Calculated properties

With RPBE//PBE0-D3(BJ), we obtain for the gas-phase reaction Ir(acac)(CO)2 → Ir(CO)2 + acac (acac: acetylacetonate) (remark: not checked against measurements; spin-orbit coupling is treated only roughly) a Δ$_r$H(298 K) of 377.0 kJ mol⁻¹.
With ωB97M-V//PBE0-D3(BJ), we obtain for the gas-phase reaction Al(C2H5)2(EtCp) → Al(C2H5)(EtCp) + C2H5 (remark: not checked against measurements) a Δ$_r$H(298 K) of 310.7 kJ mol⁻¹.
With ωB97M-V//PBE0-D3(BJ), we obtain for the gas-phase reaction Ca(OtBu)2 → Ca(OH)(OtBu) + Me2C=CH2 (remark: not checked against measurements) a ΔH$_{rxn}$ at 298 K of 61.5 kJ mol⁻¹, a reaction Gibbs free energy at 298 K and 1 bar of 11 kJ mol⁻¹, a reaction Gibbs free energy at 500 K and 1 bar of -26 kJ mol⁻¹ and a reaction Gibbs free energy at 700 K and 1 bar of -63 kJ mol⁻¹.
Calculations on the gas-phase reaction Al(OMe)3 → AlH(OMe)2 + HCHO with PBE0-D3(BJ) (remark: not checked against measurements) yield a ΔH$_{rxn}$ at 298 K of 214.5 kJ mol⁻¹ and an entropy change of the reaction at 298 K and 1 bar of 161 J/(mol K).
Calculations on the gas-phase reaction Rh(CH2CHCH2)(CO)2 → Rh(CH2CHCH2)(CO) + CO with ωB97M(2)//PBE0-D3(BJ) (remark: not checked against measurements) yield a Δ$_r$H(298 K) of 194.1 kJ mol⁻¹.
With PBE0-D3(BJ)//ωB97X-D3(BJ), we obtain for the gas-phase formation of MoO(HCOO)F₃ and HF from MoOF₄ and HCOOH by protonolysis (remark: the same calculation in ωB97M-V missed its lab check on transition metals' reaction enthalpies) a Δ$_r$H(298 K) of 22.5 kJ mol⁻¹.
Calculations on the gas-phase reaction CH2F2 → CHF + HF with rev-vdW-DF2//PBE0-D3(BJ) (remark: not checked against measurements) yield a Δ$_r$H(298 K) of 336.9 kJ mol⁻¹.
With PBE0-D3(BJ)//ωB97X-D3(BJ), we obtain for the gas-phase reaction Hf(CH3)2Cp2 + B(OH)(OSiH3)2 → Hf(OB(OSiH3)2)(CH3)2Cp + CpH (second reactant: a molecular model of boron's hydroxyl; surface modeled: silica) (remark: not checked against measurements) a Δ$_r$H(298 K) of 8.9 kJ mol⁻¹.
Calculations on the protonolysis reaction Al(CH$_3$)$_3$(g) + HCOOH(g) → Al(HCOO)(CH$_3$)$_2$(g) + CH$_4$(g) with CCSD(T)//ωB97X-D3(BJ) yield a Δ$_r$H(298 K) of -217.0 kJ mol⁻¹.
With ωB97M-V//PBE0-D3(BJ), we obtain for the gas-phase reaction Mo(NtBu)2(StBu)2 → Mo(NtBu)2(SH)(StBu) + Me2C=CH2 (remark: not checked against measurements) a ΔH$_{rxn}$ at 298 K of 79.9 kJ mol⁻¹, a reaction Gibbs free energy at 298 K and 1 bar of 19 kJ mol⁻¹, a reaction Gibbs free energy at 500 K and 1 bar of -24 kJ mol⁻¹ and a reaction Gibbs free energy at 700 K and 1 bar of -67 kJ mol⁻¹.
Calculations on the gas-phase reaction Te(iPr)2 → TeH(iPr) + propene with r2SCAN-D4//PBE0-D3(BJ) (remark: not checked against measurements) yield a ΔH$_{rxn}$ at 298 K of 91.4 kJ mol⁻¹.
Calculations on the gas-phase reaction CH3CHNCH3 → CH3CHN + CH3 with optB88-vdW//PBE0-D3(BJ) yield a Δ$_r$H(298 K) of 303.2 kJ mol⁻¹.
Calculations on the gas-phase reaction Al(CH3CH(CH2)CH3)2(EtCp) → Al(CH3CH(CH2)CH3)(EtCp)(CH3) + CH3CHCH2 with CCSD(T)//PBE0-D3(BJ) (remark: not checked against measurements) yield a Δ$_r$H(298 K) of 79.8 kJ mol⁻¹.
Calculations on the gas-phase reaction Sn(OEt)4 → SnH(OEt)3 + MeCHO with r2SCAN-D4//PBE0-D3(BJ) (remark: not checked against measurements) yield a ΔH$_{rxn}$ at 298 K of 94.2 kJ mol⁻¹.
With r2SCAN+rVV10//PBE0-D3(BJ), we obtain for the gas-phase reaction Al(CH3CH2CH2CH2)(CH3)2 → Al(C2H4)(CH3)2 + C2H5 (remark: not checked against measurements) a Δ$_r$H(298 K) of 276.4 kJ mol⁻¹.
With PW6B95-D3(BJ)//ωB97X-D3(BJ), we obtain for the gas-phase ligand-exchange reaction Ni(CH$_2$CHCH$_2$)$_2$ + Al(CH$_3$)$_3$ → Ni(CH$_2$CHCH$_2$)(CH$_3$) + Al(CH$_2$CHCH$_2$)(CH$_3$)$_2$ (remark: not checked against measurements) a Δ$_r$H(298 K) of 136.0 kJ mol⁻¹.